DFT (r2SCAN) predicts that RuIrPdPt (P4mm, tetragonal) has a ⟨q_Bader⟩(Ru) of 0.38 e, a ⟨q_Bader⟩(Ir) of -0.13 e, a ⟨q_Bader⟩(Pd) of 0.03 e and a ⟨q_Bader⟩(Pt) of -0.28 e.

r²SCAN+U predicts that La2CuPdO6 (P21/c) has a formation energy per atom of -2.31 eV per atom.

hybrid DFT (HSE06) gives Sr3Sc2Si3O12 (Ia-3d, cubic) a theoretical band gap of 5.51 eV.

DFT (r2SCAN) gives Na2MnSe3 (C2/m, monoclinic) a mean local plus induced spin moment per Mn atom of 3 Bohr magnetons.

DFT (r2SCAN) predicts that Ba4ZrN4 (P-1, triclinic) has a G-modulus of 20.2 GPa, an elastic modulus (E) of 54.0 GPa, a Poisson ratio of 0.34, a mass per unit volume of 5.69 g cm⁻³, a bulk modulus of 54.4 GPa and an AU of 1.2.

DFT (r2SCAN) predicts that Rh2CuGa (Fm-3m, cubic) has a Rh–Cu nearest-neighbor distance of 2.57 Å and a Rh–Ga nearest-neighbor distance of 2.57 Å.

DFT (r2SCAN) predicts that Ba3Au4 (Immm, orthorhombic) has an atomic volume of 31.9 Å³/atom.

r²SCAN+U+rVV10 gives Tl2Mn3Cl8 (C2/m, monoclinic) a ⟨V_Bader⟩(Tl) of 32.8 Å3, a ⟨V_Bader⟩(Mn) of 11.4 Å3 and a ⟨V_Bader⟩(Cl) of 30.3 Å3.

DFT (r2SCAN) predicts that PdPt2Sn4 (R-3m, rhombohedral) has a ⟨V_Bader⟩(Pd) of 19.8 Å3, a ⟨V_Bader⟩(Pt) of 23.6 Å3 and a ⟨V_Bader⟩(Sn) of 20.4 Å3.

DFT (r2SCAN) gives CrV2Te4 (Cm) a Cr 3d partial density of states at the Fermi level per eV per Cr atom of 0.18, a V 3d partial density of states at the Fermi level per eV per V atom of 0.73, a Te 5s partial density of states at the Fermi level per eV per Te atom of 0.007 and a Te 5p partial density of states at the Fermi level per eV per Te atom of 0.17.

r²SCAN+rVV10 predicts that Mn3Se2S4 (P3m1, trigonal) has an atomic volume of 19.2 Å³/atom.

DFT (r2SCAN) predicts that TaVFe2 (P4/mmm, tetragonal) has a L* of 77, a CIELAB a* of 2, a yellowness (b*) of 0.00 and a chroma C* of 2.

DFT (r2SCAN) gives Ag3PbF7 (Cm, monoclinic) a 2p orbital population per F atom (occupied states) of 5.6 and a barycentre of the filled part of the F 2p band referenced to the valence band edge Ev of -3.90 eV.

DFT (r2SCAN) gives LiBH2 (Cm, monoclinic) a formation energy relative to the convex hull of 57 meV/atom, a cohesive energy of the solid of 3.45 eV per atom and a mass per unit volume of 1.06 g cm⁻³.

DFT (r2SCAN) predicts that BaAg3Zn (P63/mmc) has an atomic volume of 23.7 Å³/atom.

DFT (r2SCAN) gives the 99Ru Mössbauer spectrum of Sc2FeRu5Si2 (P4/mbm) a mean isomer shift δ with respect to metallic ruthenium of -0.28 mm/s.